Simulation summary

Compound & Symmetry & System & Theory & Result \\
\hline
BiNbO4 & Pnna & - & hybrid DFT (HSE06) & lattice thermal conductivity along a at 300 K by the Boltzmann equation in HSE06 3.32 W/(m K); lattice thermal conductivity along b at 300 K by the Boltzmann equation in HSE06 2.91 W/(m K); lattice thermal conductivity along c at 300 K by the Boltzmann equation in HSE06 2.53 W/(m K); free path beyond which half of the heat is carried at 300 K by the Boltzmann equation in HSE06 8.5 nm; mean lattice thermal conductivity with one isotope of each element at 300 K by the Boltzmann equation in HSE06 2.93 W/(m K); share of the heat-carrying phonons' scattering that is by four-phonon collisions at 300 K by the Boltzmann equation in HSE06 11.8 % \\
monoclinic WZn$_{2}$O$_{4}$ & C2/c, no. 15 & - & phonons at Γ and the response to a field (r2SCAN+U) & static permittivity, as AMSET was given it 19.6; polar phonon's effective energy 42 meV \\
BaAg2SiS4 & I-42m & - & DFT (r2SCAN) & magnetic moment 0.00 μB per atom \\
YZrO3 & C2 & - & DD-r2SCANH with spin-orbit coupling & excess of the least direct gap over the band gap by DD-r2SCANH 0.05 eV \\
Fe2Co7Al2B8 & Immm & - & a learned potential, Reuss's bound at 300 K, on a structure that the potential relaxed and DFT didn't & Reuss bulk modulus at 300 K by a learned potential 228.4 GPa \\
orthorhombic AlMoWB$_{2}$ & Cmcm, no. 63 & - & DFT (r2SCAN) & magnetic moment 0.00 μB per atom \\
W6O15N & Pm & wavelength: 555, thickness: 200 & r2SCAN, for the best-conducting or the mean polarisation & energy of the lowest plasmon for the best-conducting or the mean polarisation 2.23 eV \\
tetragonal Sn$_{2}$BeMgP$_{4}$ & I-4, no. 82 & - & DFT (r2SCAN) & formation energy -0.33 eV per atom \\
MoBeSi & Fdd2 & - & DFT (PBEsol) & density 6.04 g/cm³; energy above competing phases 227 meV/atom; states at Fermi level 0.34 per eV per atom \\
monoclinic SnCd$_{4}$Ge$_{2}$SiAs$_{8}$ & P2, no. 3 & - & r2SCAN+rVV10 & bulk modulus 64 GPa \\
rhombohedral SnP$_{2}$Se$_{3}$S$_{3}$ & R3, no. 146 & - & r2SCAN+rVV10 & density 3.87 g/cm³; energy above competing phases 8 meV/atom; cohesive energy 3.39 eV/atom \\
NaGe3O & R-3m & - & r2SCAN+rVV10 & shear modulus 43 GPa; Young's modulus 107 GPa \\
monoclinic V$_{2}$AlBaLiSi$_{3}$O$_{12}$ & P2$_{1}$, no. 4 & - & r2SCAN+U & formation energy -3.00 eV per atom \\
trigonal Os$_{6}$Cr$_{2}$C & P-3m1, no. 164 & - & DFT (r2SCAN) & volume 12.6 Å³ per atom \\
monoclinic AlGaCa$_{2}$Li$_{2}$N$_{4}$ & P2$_{1}$, no. 4 & - & hybrid DFT (HSE06) & calculated least direct gap 4.00 eV; calculated band gap with spin-orbit coupling 3.87 eV \\
tetragonal Zr$_{5}$Si$_{4}$O$_{2}$S$_{4}$ & I4mm, no. 107 & - & DFT (r2SCAN) & shear modulus 90 GPa; Young's modulus 224 GPa \\